DFT results

BaSrHfTiO6 (F-43m) by HSEsol => calculated band gap 3.98 eV
α-quartz silica (P3$_2$21, trigonal), -1.5% biaxial strain parallel to (0001) by HSEsol => calculated band gap 7.65 eV [measured: unstrained SiO2 (quartz, P3121): band gap = 9.0 eV (approximate)]